Crystal & System & Method & Remark & Isotropic hf interaction constant a of ⁶⁹Ga [MHz] & Anisotropic part (A∥ − a_iso)/2 of the ⁶⁹Ga hyperfine interaction [MHz] \\
\hline
GaN & F-Fe pair (F_N–Fe_Ga), charge +1, spin 2, about Cs symmetry, nucleus: Ga with 4 N at 1.91 to 1.95 Å, 3.31 Å from the atom with the most spin & DD-PBE0 on HSE06 geometries & the isotropic part lacks core polarization & 13.3 & 1.06 \\